First-principles data

| formula | system | theory | remark | E_ads before reaction (negative = bound) [eV] |
|---|---|---|---|---|
| (101) face of α-cristobalite (SiO2) bearing 4.9 single silanols (≡Si–OH) per square nanometre | reaction Ga-O-H* + SiH(NMe2)3 → Ga-O-SiH(NMe2)2* + HNMe2 (next cycle's ligand exchange; following O-H* + GaMe3 → O-GaMe2* + CH4 and then O-GaMe2* + H2O → O-GaMe(OH)* + CH4 and then O-GaMe(OH)* + H2O → O-Ga(OH)2* + CH4; the grafted Ga is bonded to one O and one OH of the surface), 1.63 nm² cell | HSE06-D3(BJ)//r²SCAN+rVV10 | not checked against measurements; includes a rearrangement of the surface; the starting surface has a lower form | -1.29 |